| crystal | space group | theory | volume from machine-learning force field relaxation without DFT refinement [Å3/atom] | ML-potential formation energy at its own relaxed geometry [eV per atom] | MLIP E_hull (MLIP-relaxed structure) [meV/atom] |
|---|---|---|---|---|---|
| RhH3 | Immm | a learned potential, which relaxed it where DFT didn't | 6.54 | 0.099 | 109 |
| K3Te7 | Cmmm | the learned potential PET-MAD, at its own relaxed structure and not DFT's | 39.65 | -0.656 | 39 |
| KMn2Cd2P3 | R3m | a learned potential, which relaxed it where DFT didn't | 22.65 | -0.329 | 121 |
| Hf3Mo2Ir3 | P63/mcm | a learned potential, which relaxed it where DFT didn't | 17.26 | -0.610 | 130 |